Calculated properties

Crystal; Space group; System; Functional; Result; expt.
CsCu3S2; #164; -; r²SCAN+rVV10; "crystal density 4.09 g/cm3; ΔE vs. competing phases 15 meV per atom; cohesive energy 3.81 eV/atom"; -
BaVO2N; Cm; -; r²SCAN+rVV10; "crystal density 5.85 g/cm3; cohesive energy 5.92 eV/atom"; -
CsMn2PO; Cmcm; -; r²SCAN+rVV10; "crystal density 4.40 g/cm3; ΔE vs. competing phases 86 meV per atom; cohesive energy 3.98 eV/atom"; -
LiMnN; P4/nmm; -; r2SCAN meta-GGA; "crystal density 4.13 g/cm3; cohesive energy 3.74 eV/atom"; -
CoHgO2; #43; -; r²SCAN+U; "crystal density 7.27 g/cm3; ΔE vs. competing phases 147 meV per atom"; -
Ca2N6Na; #139; -; r2SCAN meta-GGA; "crystal density 2.74 g/cm3; ΔE vs. competing phases 29 meV per atom; cohesive energy 4.21 eV/atom; total density of states (TDOS) at EF 0.51 per eV per atom"; -
CsCrTe2; R3m; -; r2SCAN meta-GGA; "crystal density 5.55 g/cm3; ΔE vs. competing phases -5 meV per atom; cohesive energy 2.97 eV/atom"; -
europium(II) sulfate; #63; -; r2SCAN meta-GGA; "crystal density 4.74 g/cm3; ΔE vs. competing phases 5 meV per atom; cohesive energy 5.10 eV/atom"; EuSO4 (BaSO4 type, Pnma): density = 5.38 g/cm³ (X-ray diffraction)
FeLi2MoO6; #146; -; r2SCAN meta-GGA; "crystal density 4.53 g/cm3; ΔE vs. competing phases 104 meV per atom; cohesive energy 4.99 eV/atom"; -
Mn2SbTe; P-6m2; -; r2SCAN meta-GGA; "crystal density 6.37 g/cm3; cohesive energy 3.13 eV/atom; total density of states (TDOS) at EF 0.32 per eV per atom"; -
Cs2KOsO5F; P4mm; -; r2SCAN meta-GGA; "crystal density 4.97 g/cm3; cohesive energy 4.34 eV/atom"; -
kieserite-type MnSeO4·H2O; -; -; r²SCAN+U; "crystal density 3.45 g/cm3; ΔE vs. competing phases 22 meV per atom"; density = 3.48 g/cm³ (kieserite type, X-ray density)
Hf3Se2S4; P-3m1; -; r²SCAN+rVV10; "crystal density 6.51 g/cm3; ΔE vs. competing phases 6 meV per atom; cohesive energy 5.91 eV/atom"; -
SmSn4Sb3Te2; R-3m; -; r2SCAN meta-GGA; "crystal density 6.56 g/cm3; ΔE vs. competing phases 69 meV per atom; total density of states (TDOS) at EF 0.44 per eV per atom"; -
PbSeTe3Zr5; #1; treated as non-magnetic; r2SCAN meta-GGA; "crystal density 7.84 g/cm3; cohesive energy 4.94 eV/atom; total density of states (TDOS) at EF 0.817 per eV per atom"; -
GaPtRh; #62; -; r2SCAN meta-GGA; "crystal density 14.24 g/cm3; total density of states (TDOS) at EF 0.506 per eV per atom"; -
BaCrF5Fr; #139; -; r²SCAN+U+rVV10; "crystal density 5.73 g/cm3; ΔE vs. competing phases 103 meV per atom"; -
Mo4S8Sn; #216; -; r2SCAN meta-GGA; "crystal density 5.15 g/cm3; cohesive energy 4.63 eV/atom"; -
Au2Cs4NiO2; #139; -; DFT (PBE); "crystal density 5.05 g/cm3; ΔE vs. competing phases 13 meV per atom; cohesive energy 2.98 eV/atom"; -
C4MgNa2; #119; -; r2SCAN meta-GGA; "crystal density 1.47 g/cm3; ΔE vs. competing phases 267 meV per atom"; -
CoCsF4; #123; -; r²SCAN+U; "crystal density 4.49 g/cm3; ΔE vs. competing phases -32 meV per atom"; -
ILaNa2O6; #148; -; r²SCAN+rVV10; "crystal density 4.95 g/cm3; cohesive energy 4.34 eV/atom"; -
Cs3TlF6; R-3; -; r2SCAN meta-GGA; "crystal density 5.05 g/cm3; ΔE vs. competing phases -13 meV per atom; cohesive energy 3.59 eV/atom"; -
AgCo3CrSe5; Cm; -; r2SCAN meta-GGA; "crystal density 5.50 g/cm3; cohesive energy 3.70 eV/atom"; -